At the RPBE level, S substituting for Ni at the coincidence interface of NiAl(110) with bcc Ta(110) (one solute atom per 0.70 nm², matched at 2:3 surface cells, rotated by 0°, Ta strained by 0.1% and 0.1%) (remark: the same calculation in r2SCAN missed its lab check; an idealized interface, with no sites tried inside the Ta; the conductor would break within itself first) shows a Rice-Wang change in the work of separation per solute atom (negative if embrittling) (solute on the NiAl fracture surface) of -0.97 eV.
According to RPBE, silicon impurity at the CSL Σ5 (210)[001] symmetric tilt boundary in fcc rhodium (one solute atom per 0.81 nm²) (remark: only its sign in r2SCAN was checked against measurements) has a Rice-Wang change in the work of separation per solute atom (negative if embrittling) (solute at its most stable site on either fracture surface) of -0.14 eV.
At the RPBE level, P substituting for Al at the Σ5 (310)[001] symmetric tilt grain boundary in CsCl-type RuAl (one solute atom per 0.84 nm²) (remark: not checked against measurements) shows a Rice-Wang change in the work of separation per solute atom (negative if embrittling) (solute at its most stable site on either fracture surface) of -0.01 eV.
According to RPBE, C on a Si site at the Σ5 (210)[001] symmetric tilt grain boundary of CaF2-type NiSi2 (one solute atom per 1.30 nm²) (remark: not checked against measurements; the cut leaves faces that lie above the crystal's plain ones) has a Rice-Wang change in the work of separation per solute atom (negative if embrittling) (solute at its most stable site on either fracture surface) of -0.14 eV.
According to RPBE, Mg at the Σ11 (113)[1-10] symmetric tilt grain boundary in fcc Ir (one solute atom per 0.86 nm²) (remark: only its sign in r2SCAN was checked against measurements) has a Rice-Wang change in the work of separation per solute atom (negative if embrittling) (solute at its most stable site on either fracture surface) of -0.94 eV.
At the r2SCAN meta-GGA level, Cl-doped Cu(111)/bcc Ta(110) coincidence interface (one solute atom per 0.78 nm², matched at 14:10 surface cells, rotated by 10.2°, Ta strained by 3.1% and -2.7%) (remark: this method missed its lab check; an idealized interface, with no sites tried inside the Ta; the conductor would break within itself first) shows a Rice-Wang change in the work of separation per solute atom (negative if embrittling) (solute on the Ta fracture surface) of -4.14 eV and a change in the work of separation per area (solute on the Ta fracture surface) of -0.86 J/m².
According to DFT (PBEsol), interstitial H at the coincidence interface of C54 TiSi2(001) with Ta-terminated WC-type TaN(0001) (one solute atom per 1.38 nm², matched at 7:19 surface cells, rotated by 4.2°, TaN strained by -1.2% and -1.8%, with a the shortest axis and c the longest) (remark: the same calculation in r2SCAN missed its lab check; an idealized interface, with no sites tried inside the TaN; the conductor would break within itself first) has a Rice-Wang change in the work of separation per solute atom (negative if embrittling) (solute on the TiSi2 fracture surface) of -0.03 eV.
At the DFT (PBEsol) level, interstitial C at the (211) TB in C11b-type WSi2 (one solute atom per 0.85 nm²) (remark: not checked against measurements) shows a Rice-Wang change in the work of separation per solute atom (negative if embrittling) (solute left where the cleavage finds it) of -0.69 eV.
According to DFT (PBEsol), Cu at the bcc Mo Σ5 (310)[001] symmetric tilt GB (one solute atom per 0.78 nm²) (remark: only its sign in r2SCAN was checked against measurements) has a Rice-Wang change in the work of separation per solute atom (negative if embrittling) (solute at its most stable site on either fracture surface) of -1.09 eV.
At the DFT (PBEsol) level, C at the Cu/TiN coincidence phase boundary with (111) planes facing each other and N-terminated TiN (one solute atom per 0.66 nm², matched at 4:3 surface cells, rotated by 30°, TiN strained by -2.4% and -2.4%) (remark: the same calculation in r2SCAN missed its lab check; an idealized interface, with no sites tried inside the TiN) shows a Rice-Wang change in the work of separation per solute atom (negative if embrittling) (solute on the TiN fracture surface) of -2.70 eV.
At the RPBE level, F at the coincidence interface of Rh(111) with N-terminated WC-type TaN(0001) (one solute atom per 1.00 nm², matched at 16:13 surface cells, rotated by 13.9°, TaN strained by 1.5% and 1.5%) (remark: the same calculation in r2SCAN missed its lab check; an idealized interface, with no sites tried inside the TaN; the fracture surfaces are metastable) shows a Rice-Wang change in the work of separation per solute atom (negative if embrittling) (solute on the TaN fracture surface) of -4.82 eV.
At the RPBE level, nickel at the coincidence-lattice interface of rhodium (111) with the aluminum-terminated (0001) face of α-phase Al2O3 (one solute atom per 0.75 nm², matched at 3:1 surface cells, rotated by 30°, Al2O3 strained by -2.2% and -2.2%) (remark: the same calculation in r2SCAN missed its lab check; an idealized interface, with no sites tried inside the Al2O3; the cell's two interfaces act on each other across the thin layer) shows a Rice-Wang change in the work of separation per solute atom (negative if embrittling) (solute on the Rh fracture surface) of 0.08 eV.
At the r2SCAN meta-GGA level, F at the coincidence interface of Mo(110) with O-terminated α-quartz SiO2(0001) (one solute atom per 1.19 nm², matched at 17:6 surface cells, rotated by 4.7°, SiO2 strained by -0.9% and -4.3%) (remark: this method missed its lab check; an idealized interface, with no sites tried inside the SiO2; the partner has distorted; the conductor would break within itself first; the fracture surfaces are metastable; the bare oxygen-rich face may have a lower form) shows a Rice-Wang change in the work of separation per solute atom (negative if embrittling) (solute on the Mo fracture surface) of -1.13 eV and a change in the work of separation per area (solute on the Mo fracture surface) of -0.15 J/m².
According to RPBE, S substituting for Si at the coincidence interface of tetragonal MoSi2(110) with Si-terminated 3C-SiC(111) (one solute atom per 0.71 nm², matched at 4:9 surface cells, rotated by 0.1°, SiC strained by -2% and -2.3%) (remark: the same calculation in r2SCAN missed its lab check; an idealized interface, with no sites tried inside the SiC) has a Rice-Wang change in the work of separation per solute atom (negative if embrittling) (solute on the MoSi2 fracture surface) of -0.54 eV.
According to DFT (PBEsol), interstitial H at the metastable form of the coincidence interface of NiAl(110) with N-terminated wurtzite AlN(000-1) (one solute atom per 0.93 nm², matched at 8:11 surface cells, rotated by 12.4°, AlN strained by 3.7% and -2.7%) (remark: the same calculation in r2SCAN missed its lab check; an idealized interface, with no sites tried inside the AlN; the clean interface may be only metastable; the conductor would break within itself first; the fracture surfaces are metastable) has a Rice-Wang change in the work of separation per solute atom (negative if embrittling) (solute on the NiAl fracture surface) of -0.52 eV.
At the r2SCAN meta-GGA level, F at the [1-100](11-22) STGB in hcp Ru (tilt axis [1-100], boundary plane (11-22)) (one solute atom per 0.95 nm²) (remark: only its sign was checked against measurements; the host has moments that may be an artifact) shows a Rice-Wang change in the work of separation per solute atom (negative if embrittling) (solute left where the cleavage finds it) of -3.86 eV and a change in the work of separation per area (solute left where the cleavage finds it) of -0.65 J/m².
According to r2SCAN meta-GGA, Co at the coincidence interface of Mo(110) with Ti-terminated TiN(111) (one solute atom per 0.98 nm², matched at 14:13 surface cells, rotated by 0.8°, TiN strained by 0.2% and -2.7%) (remark: this method missed its lab check; an idealized interface, with no sites tried inside the TiN) has a Rice-Wang change in the work of separation per solute atom (negative if embrittling) (solute on the TiN fracture surface) of 0.30 eV and a change in the work of separation per area (solute on the TiN fracture surface) of 0.05 J/m².
At the DFT (PBEsol) level, P substituting for Ni at the Σ9 (221)[1-10] symmetric tilt grain boundary in CsCl-type NiAl (one solute atom per 0.74 nm²) (remark: not checked against measurements; the cut leaves faces that lie above the crystal's plain ones) shows a Rice-Wang change in the work of separation per solute atom (negative if embrittling) (solute at its most stable site on either fracture surface) of -1.97 eV.
At the RPBE level, Co at the Σ5 (001) twist grain boundary in fcc Cu (one solute atom per 0.64 nm²) (remark: only its sign in r2SCAN was checked against measurements) shows a Rice-Wang change in the work of separation per solute atom (negative if embrittling) (solute left where the cleavage finds it) of 0.22 eV.
At the RPBE level, interstitial B at the (211) TB in C11b-type MoSi2 (one solute atom per 0.85 nm²) (remark: not checked against measurements) shows a Rice-Wang change in the work of separation per solute atom (negative if embrittling) (solute at its most stable site on either fracture surface) of -0.94 eV.
According to DFT (PBEsol), P substituting for Ir at the metastable form of the coincidence interface of IrAl(110) with O-terminated α-quartz SiO2(0001) (one solute atom per 1.27 nm², matched at 10:6 surface cells, rotated by 0°, SiO2 strained by 1.4% and -0.6%) (remark: the same calculation in r2SCAN missed its lab check; an idealized interface, with no sites tried inside the SiO2; the partner has distorted; the clean interface may be only metastable; the conductor would break within itself first; the fracture surfaces are metastable; the bare oxygen-rich face may have a lower form) has a Rice-Wang change in the work of separation per solute atom (negative if embrittling) (solute on the IrAl fracture surface) of 0.39 eV.
At the RPBE level, tellurium impurity at the CSL Σ5 (210)[001] symmetric tilt boundary in fcc silver (one solute atom per 0.75 nm²) (remark: only its sign in r2SCAN was checked against measurements) shows a Rice-Wang change in the work of separation per solute atom (negative if embrittling) (solute left where the cleavage finds it) of -0.55 eV.
According to r2SCAN meta-GGA, aluminum at the coincidence interface joining Ru(0001) to β-Si3N4(0001) (one solute atom per 1.58 nm², matched at 25:3 surface cells, rotated by 30°, Si3N4 strained by 2.6% and 2.6%) (remark: this method missed its lab check; an idealized interface, with no sites tried inside the Si3N4; may not be fully relaxed) has a Rice-Wang change in the work of separation per solute atom (negative if embrittling) (solute on the Ru fracture surface) of -0.18 eV and a change in the work of separation per area (solute on the Ru fracture surface) of -0.02 J/m².
According to r2SCAN meta-GGA, chlorine substituted for ruthenium at the coincidence-site-lattice (CSL) interface of RuAl(110) and Ti(0001) (one solute atom per 1.26 nm², matched at 10:18 surface cells, rotated by 5.3°, Ti strained by -2.2% and -4.2%) (remark: this method missed its lab check; an idealized interface, with no sites tried inside the Ti; a lower structure may exist; a lower, rearranged form isn't counted; the conductor would break within itself first) has a Rice-Wang change in the work of separation per solute atom (negative if embrittling) (solute on the Ti fracture surface) of -4.50 eV and a change in the work of separation per area (solute on the Ti fracture surface) of -0.57 J/m².
At the r2SCAN meta-GGA level, F segregated to the coincidence interface between Rh(111) and N-terminated wurtzite AlN(000-1) (one solute atom per 0.75 nm², matched at 4:3 surface cells, rotated by 30°, AlN strained by -0.1% and -0.1%) (remark: this method missed its lab check; an idealized interface, with no sites tried inside the AlN; a lower, rearranged form isn't counted; a lower, rearranged form on a fracture surface isn't counted) shows a Rice-Wang change in the work of separation per solute atom (negative if embrittling) (solute on the Rh fracture surface) of -1.98 eV and a change in the work of separation per area (solute on the Rh fracture surface) of -0.42 J/m².
According to DFT (PBEsol), substitution of Ti by P at the coherent interface formed by C54 TiSi2(001) and the O-terminated (0001) surface of α-quartz SiO2 (one solute atom per 0.59 nm², matched at 1:1 surface cells, rotated by 0.1°, SiO2 strained by -2.9% and -3.4%, with a the shortest axis and c the longest) (remark: the same calculation in r2SCAN missed its lab check; an idealized interface, with no sites tried inside the SiO2; the conductor would break within itself first; the fracture surfaces are metastable; the bare oxygen-rich face may have a lower form) has a Rice-Wang change in the work of separation per solute atom (negative if embrittling) (solute on the TiSi2 fracture surface) of -3.38 eV.
According to RPBE, Mn at the coherent Rh(111)/Ru(0001) interface (one solute atom per 0.75 nm², matched at 1:1 surface cells, rotated by 0°, Ru strained by -0.6% and -0.6%) (remark: the same calculation in r2SCAN missed its lab check; an idealized interface, with no sites tried inside the Ru; the conductor would break within itself first) has a Rice-Wang change in the work of separation per solute atom (negative if embrittling) (solute on the Ru fracture surface) of 0.82 eV.
At the RPBE level, Zn substituting for Ti at the (011) twin boundary in C54 TiSi2 (one solute atom per 1.13 nm², with a the shortest axis and c the longest) (remark: not checked against measurements; the fracture surfaces are metastable) shows a Rice-Wang change in the work of separation per solute atom (negative if embrittling) (solute at its most stable site on either fracture surface) of -1.94 eV.
According to RPBE, substitutional Cl on Si sites at the WSi2(110)/TiN(111) interface (tetragonal WSi2, N-terminated TiN) (one solute atom per 0.71 nm², matched at 4:9 surface cells, rotated by 0.2°, TiN strained by 1.2% and 0.4%) (remark: the same calculation in r2SCAN missed its lab check; an idealized interface, with no sites tried inside the TiN) has a Rice-Wang change in the work of separation per solute atom (negative if embrittling) (solute on the WSi2 fracture surface) of -3.76 eV.
According to RPBE, S substituting for Al at the (112)[1-10] symmetric tilt grain boundary in θ-CuAl2 (one solute atom per 0.83 nm²) (remark: not checked against measurements; the fracture surfaces are metastable) has a Rice-Wang change in the work of separation per solute atom (negative if embrittling) (solute left where the cleavage finds it) of -1.47 eV.
At the RPBE level, Sb substituting for Si at the coincidence interface of C54 TiSi2(001) with Si-terminated 3C-SiC(111) (one solute atom per 0.59 nm², matched at 3:7 surface cells, rotated by 10.7°, SiC strained by 1.6% and 1%, with a the shortest axis and c the longest) (remark: the same calculation in r2SCAN missed its lab check; an idealized interface, with no sites tried inside the SiC) shows a Rice-Wang change in the work of separation per solute atom (negative if embrittling) (solute on the TiSi2 fracture surface) of -1.34 eV.
According to DFT (PBEsol), Ti at the Mo(110)/β-Si3N4(0001) coincidence interface (one solute atom per 1.05 nm², matched at 15:2 surface cells, rotated by 19.5°, Si3N4 strained by 3.6% and 1.5%) (remark: the same calculation in r2SCAN missed its lab check; an idealized interface, with no sites tried inside the Si3N4) has a Rice-Wang change in the work of separation per solute atom (negative if embrittling) (solute on the Mo fracture surface) of 0.44 eV.